DFT results

When InGaN2 (space group C2/m) is calculated with r²SCAN+D3(BJ) (remark: doubtful), the average electron effective mass is 0.26 m0.